Computed values

Compound; Case; Theory; Remark; Transition level above valence band of amorphous InGaZn4O7 (+2/+1) [eV]
O-vacancy defect near the interface of an amorphous Al2O3 film on amorphous InGaZn4O7; 0.4 Å deep in a-Al2O3, measured from interface 2; TASK; "one site in one model; one charge is only metastable; a nearby site is lower; a lower state of another sort isn't counted; includes a wider rearrangement of the stack; an unsure charge correction; a lower structure may be missing; the same calculation in HSE06 missed its lab check"; 2.41